Crystal  Space group  System  Theory  Remark  Result
MgHg2S3  P-3m1  on the lattice of MgHg2Se3  LDA  doubtful: the average over energy may be far from the value at the Fermi level itself, and can even change the other way  density of states within about 0.2 eV of the Fermi level 0.452 states/eV per atom
HfTaS2Se2  C2/m, #12  (100) in-plane biaxial strain of -2.25%, no out-of-plane cell relaxation  HSE06+D3(BJ)  -  density of states within about 0.2 eV of the Fermi level 0.238 states/eV per atom
ordered LaGe0.25Si0.75  Pmm2, #25  (001) in-plane biaxial strain of +1.5%, no out-of-plane cell relaxation  PBEsol  -  density of states within about 0.2 eV of the Fermi level 0.936 states/eV per atom; energy relative to the unstrained cell 5.792 meV/atom; mean in-plane stress, positive in tension 2.351 GPa
Mg4Pt3Zn  P4/mmm, #123  -  r2SCAN-L  -  density of states within about 0.2 eV of the Fermi level 0.283 states/eV per atom
V2Pt3  Immm, #71  external pressure of 1.5 GPa  PBEsol  -  density of states within about 0.2 eV of the Fermi level 0.810 states/eV per atom
bcc niobium  -  (110) in-plane biaxial strain of +1.6%, no out-of-plane cell relaxation  HISS+SOC  -  density of states within about 0.2 eV of the Fermi level 1.244 states/eV per atom; mean Fermi velocity 6.515 10⁵ m/s; energy relative to the unstrained cell 12.00 meV/atom; mean in-plane stress, positive in tension 6.332 GPa
FeCo2Ni  I-4m2, #119  (001) in-plane biaxial strain of +1.6%, no out-of-plane cell relaxation  LDA  -  density of states within about 0.2 eV of the Fermi level 0.922 states/eV per atom; mean Fermi velocity 2.959 10⁵ m/s; spin polarisation near the Fermi level -41.52 %; largest spin moment on one atom 2.519 μB; magnetocrystalline anisotropy (positive for an easy axis) 0.026 meV/atom; magnetocrystalline anisotropy per volume (positive for an easy axis) 0.396 MJ/m³
AuSn  Cmmm, #65  -  LDA  -  density of states within about 0.2 eV of the Fermi level 0.438 states/eV per atom; mean Fermi velocity 11.74 10⁵ m/s
Cu2ZnPbS4  P-42m, #111  -  TASK  -  density of states within about 0.2 eV of the Fermi level 0.244 states/eV per atom
Pt2Al3  P-3m1  +1.5% shear strain between [0001] and [1-100]  r2SCAN  -  density of states within about 0.2 eV of the Fermi level 0.165 states/eV per atom; energy relative to the unstrained cell 0.959 meV/atom; shear stress 1.309 GPa
Ca2NbO4  I4/mmm  on the lattice of Sr2NbO4  HSE06  -  density of states within about 0.2 eV of the Fermi level 0.373 states/eV per atom
Nd2Ir3RhGe4  P-4m2, #115  external pressure of 5 GPa  r2SCAN  -  density of states within about 0.2 eV of the Fermi level 0.493 states/eV per atom
Ti2ZnGa  P4/mmm  +3.6% biaxial strain in the (001) plane  rSCAN  -  density of states within about 0.2 eV of the Fermi level 0.788 states/eV per atom; mean Fermi velocity 2.573 10⁵ m/s; energy relative to the unstrained cell 11.90 meV/atom; mean in-plane stress, positive in tension 3.465 GPa
VNiGe  P4/nmm, #129  -  r2SCAN  -  density of states within about 0.2 eV of the Fermi level 0.975 states/eV per atom
YPdGeSi  Cmcm, #63  (010) in-plane biaxial strain of +1.5%, no out-of-plane cell relaxation  r2SCAN  -  density of states within about 0.2 eV of the Fermi level 0.287 states/eV per atom; energy relative to the unstrained cell 5.360 meV/atom; mean in-plane stress, positive in tension 3.074 GPa
Sc6CSb  R-3, #148  same cell size and shape as Ti6CSb  r2SCAN  -  density of states within about 0.2 eV of the Fermi level 0.835 states/eV per atom